DFT results

Within DFT (r2SCAN), the (110) surface of TiW5 [Cmmm] (ending in half a plane of Ti over W) is found to have a surface energy per unit area of 3.57 J/m2.
The (001) surface plane of monoclinic CoGeS [P21/c] (Ge-terminated, with S beneath) was studied in DFT (r2SCAN), where its surface energy per unit area equals 1.07 J/m2.
The (001) surface plane of monoclinic CaN [C2/m] (Ca-terminated, with N beneath) was studied in DFT (r2SCAN), where its surface energy per unit area equals 0.77 J/m2.
The (0001) surface of MnSn(BO3)2 [R-3] (ending in half a plane of Mn over BO3) was studied in r2SCAN+U, where its surface energy per unit area equals 1.07 J/m2.
Within DFT (r2SCAN), the (100) surface plane of cubic InCu4Tb [F-43m] (terminated by a half-occupied layer of Tb, with 2 Cu beneath) is found to have a surface energy per unit area of 1.57 J/m2.
The (110) surface plane of tetragonal Sr4LiSi4N8F [P4nc] (terminated by a half-occupied layer of N, with Si beneath) was studied in DFT (r2SCAN), where its surface energy per unit area equals 1.47 J/m2.
The (001) surface plane of triclinic SbO5S [P-1] (terminated by a half-occupied layer of Sb, with O beneath) was studied in DFT (r2SCAN), where its surface energy per unit area equals 0.20 J/m2.
The (110) surface plane of Heusler TiCo2Si (TiCo2Si-terminated, with TiCo2Si beneath) was studied in DFT (r2SCAN), where its surface energy per unit area equals 2.42 J/m2.
The (100) surface plane of L21 SnFeRu2 (terminated by a half-occupied layer of Ru, with FeSn beneath) was studied in DFT (r2SCAN), where its surface energy per unit area equals 2.51 J/m2.
Within DFT (r2SCAN), the (010) surface plane of orthorhombic Nb2Mg3O8 [Cmce] (terminated by a half-occupied layer of MgO2, with 2 O beneath) is found to have a surface energy per unit area of 1.43 J/m2.
Within r2SCAN+rVV10, the (100) surface plane of orthorhombic TiBa2S4 [Pnma] (Ba-terminated, with 2 S, S, Ti and BaS beneath) is found to have a surface energy per unit area of 0.71 J/m2.
Within DFT (r2SCAN), the (100) surface of Sr3Zn4Ge4 [Immm] (ending in Sr3Zn4Ge4 over Sr3Zn4Ge4) is found to have a surface energy per unit area of 0.99 J/m2.